Simulation summary

Formula & Case & Method & Remark & Desorption energy [eV] \\
\hline
H-covered diamond(111) & reaction H* → H(g) (desorption of a radical) at a surface C atom, 0.88 nm² surface cell & RPBE//r2SCAN+rVV10 & not checked against measurements & 4.22 \\
H-covered AlN(0001)-2×2 with N adatoms & reaction H* → H(g) (desorption of a radical) at a surface N adatom, 1.00 nm² cell & HSE06-D3(BJ)//r2SCAN+rVV10 & not checked against measurements & 5.18 \\
H-covered GaP(001)-2×2 & reaction H* → H(g) (desorption of a radical) at a surface P atom, one H on each dimer, 1.18 nm² cell & r2SCAN+rVV10 & not checked against measurements & 3.41 \\
H/GaN(0001), with the reaction site excluded from the H coverage & reaction C2H5* → C2H5(g) (desorption of a radical) at a surface Ga atom, three-quarters of the surface atoms H-terminated, an adjacent Ga among them, A = 1.05 nm² per cell & rev-vdW-DF2//r2SCAN+rVV10 & not checked against measurements & 3.18 \\
bilayer-stepped 4H-SiC(0001), otherwise H-saturated & reaction NH2* → NH2(g) (desorption of a radical) at a surface C atom at a step's edge, H on an adjacent C, 2.62 nm² surface cell & r2SCAN+rVV10 & not checked against measurements & 3.01 \\
otherwise adsorbate-free β2(2×4) GaAs(001) & reaction Cl* → Cl(g) (desorption of a radical) at a surface As atom, a neighbouring As bears nothing, the dimer is a top one, 2.55 nm² cell & rev-vdW-DF2//r2SCAN+rVV10 & not checked against measurements & 1.93 \\